Simulation summary

AlFeCaTe4 [P3m1, no. 156] was studied in DFT (PBE), where its total magnetic moment per atom equals 0.00 μ_B/atom. Within r2SCAN+rVV10, HgBaSe2 [Cmc21, no. 36] is found to have a total magnetic moment per atom of 0.00 μ_B/atom. Within DFT (r2SCAN), Zr2HfO [C2221, no. 20] is found to have a total magnetic moment per atom of 0.00 μ_B/atom. Cu2PdCl4 [P-1] was studied in HSEsol, where its total magnetic moment per atom equals 0.00 μ_B/atom. Within DFT (r2SCAN), Al3Ca2As3S2 [Pmn21, no. 31] is found to have a total magnetic moment per atom of 0.00 μ_B/atom. Within r2SCAN+U, CrCl2 [I41/amd, no. 141] is found to have a total magnetic moment per atom of 0.00 μ_B/atom. Within r2SCAN+rVV10, half-Heusler BiCuMg is found to have a total magnetic moment per atom of 0.00 μ_B/atom. Al2Ti5 [Cmmm, no. 65] was studied in DFT (r2SCAN), where its total magnetic moment per atom equals 0.00 μ_B/atom.